Calculated properties

ZrHfS3Se (#12), nanosheet, thickness of 3 layers by r2SCAN+D3(BJ) -> electron affinity 5.3 eV
YCuSnS3 (Ama2), Hg substituting for Cu, 1 in 6 by DFT-HSE06 -> calculated gap between filled and empty levels 0.000 eV
marcasite-type NiSe2(100) slab, film thickness 4.8 Å by PBEsol+DMFT -> largest lasting moment of a d shell in the paramagnet 0.370 μB, largest instantaneous moment of a d shell 1.059 μB, mass enhancement of the quasiparticles 1.781
rubidium telluride RbTe (#55), neutral V_{Te}, 32-site supercell, μ_Te at the Te-rich limit by DFT-r2SCAN -> defect formation energy 1.0 eV
MgNb2Ir3 (P4/mmm), (110) surface, 4.1 Å film by r2SCAN+SOC (remark: doubtful: it includes the strain energy of another functional's geometry) -> surface energy 2.1 J/m²
AuAg2SiSe4 (I-42m) by DFT-r2SCAN -> energy of formation -0.2 eV per atom
intermetallic NiAl2, slab cut parallel to the (100) plane, roughly 13 Å in thickness, a {111} face of the cubic parent, outermost aluminum substituted with indium by DFT (LDA) (remark: doubtful: the cells may differ in a second way, such as a distortion that only some of them made, so their differences needn't come from the stated change) -> work function 4.3 eV
K2SCl6 (Fm-3m) by PET-MAD-S 1.6+D3(BJ) (machine-learned potential) -> longitudinal speed of sound in a polycrystal 4.054 km/s, transverse speed of sound in a polycrystal 2.446 km/s, elastic Debye temperature 276.7 K
palladium nickel nitride Pd2Ni6N (#225) by SevenNet-l3i5 (machine-learned potential) -> energy of formation 0.0 eV per atom
intermetallic Sr2Ga3 (#63), neutral V_{Ga} (site 2 of 3), 50-site supercell by DFT-HSE06 -> density of states within about 0.4 eV of the Fermi level 0.431 states/eV per atom
intermetallic Co6Ni7Cu (#156) by DFT-HSE06 (remark: doubtful: the cell isn't fully relaxed) -> energy of formation -0.1 eV per atom
Na2LaSbTe2S2 (P2/m) by PET-OMAD-S (machine-learned potential) -> volume 29 Å³ per atom